Computed values

[DFT (PBEsol)] ZrTaCoNi3 (space group No. 160) (remark: doubtful: the average over energy may be far from the value at the Fermi level itself, and can even change the other way): N(E) within ~0.4 eV of EF = 1.143 states/eV per atom
[DFT (LDA)] LaCu2Bi2S2O4 (space group No. 12), iodine atom occupying a sulfur lattice site, 1/8 substitution: N(E) within ~0.4 eV of EF = 0.281 states/eV per atom
[r2SCAN+D3(BJ)-ATM+SOC] Rh2PtIn (space group No. 123), zinc atom occupying an indium lattice site, 1/8 substitution: N(E) within ~0.4 eV of EF = 0.835 states/eV per atom
[r2SCAN+rVV10] NbMo3 (space group Fm-3m): N(E) within ~0.4 eV of EF = 0.498 states/eV per atom
[r2SCAN-L] La2Ir4CuP3 (space group No. 115), lutetium atom occupying a lanthanum lattice site, 1/6 substitution: N(E) within ~0.4 eV of EF = 0.406 states/eV per atom
[DFT (r2SCAN)] Co5Se8 (space group No. 119), neutral selenium antisite on the cobalt site (4-fold site), supercell size: 26 atoms: N(E) within ~0.4 eV of EF = 0.492 states/eV per atom
[DFT (r2SCAN)] ordered Mg0.8Zn0.2Y (space group No. 123), calcium atom occupying an yttrium lattice site (site 2 of 3), doped with 20% calcium: N(E) within ~0.4 eV of EF = 0.879 states/eV per atom
[BLYP] InAu7Ge2 (space group No. 139): N(E) within ~0.4 eV of EF = 0.363 states/eV per atom
[r2SCAN+SOC] Zr7CN6 (space group No. 12): N(E) within ~0.4 eV of EF = 0.307 states/eV per atom
[hybrid DFT (HSE06)] TiNiAl5 (space group P4/mmm), Ag substituting for Ni, 1 in 4: N(E) within ~0.4 eV of EF = 0.379 states/eV per atom
[hybrid DFT (HSE06)] RuNi3Al4 (space group P4/mmm), Fe substituting for Ni (next to 8 Al and 6 Ni), 1 in 12: N(E) within ~0.4 eV of EF = 0.259 states/eV per atom, near-EF spin polarization = -2.20 %, net μ_spin per cell = 0.271 μ_B, maximum spin magnetic moment on a single atom = 1.860 μ_B
[DFT (r2SCAN)] Ba2Fe3CuGa10 (space group No. 8): N(E) within ~0.4 eV of EF = 0.467 states/eV per atom, near-EF spin polarization = -36.87 %, maximum spin magnetic moment on a single atom = 2.219 μ_B